Computed values

Compound; Space group; Theory; Volume [Å³ per atom]
Na8Ca; I4/mmm; r²SCAN; 38.1